DFT results

At the r2SCAN level, orthorhombic Sr3Rh2 in Cmmm shows an unscreened Drude plasma energy of 2.63 eV, a lowest of the three principal unscreened plasma energies of 2.37 eV, an energy of the lowest plasmon mode of 6.50 eV, a solar absorptance of an opaque sample of 51 %, a visible transmittance T_vis at a film thickness of 10 nm of 33 % and a hyperbolic window width of 0.00 eV.
At the r2SCAN+U level, tetragonal CaMnO3 (calcium manganate) in I4/mmm shows an average net Bader charge per Ca atom of 1.62 e, an average net Bader charge per Mn atom of 2.03 e and an average net Bader charge per O atom of -1.21 e.